First-principles data

BaSn2P2 (R-3m) was studied in r2SCAN+rVV10, where its volume equals 27 Å³/atom.

η-Fe6Mo6C was studied in r²SCAN, where its net magnetic moment equals 1.1 μB/atom.

TiThO4 (I41/a) (element: O) was studied in HSE06, with a core hole, where its range of the O 1s binding energies over the sites in HSE06 equals 0.00 eV.

Within r²SCAN, Nb3ZrC4 (R-3m) is found to have a phonon-limited resistivity at 300 K along the best direction in r2SCAN of 34.51 μΩ cm.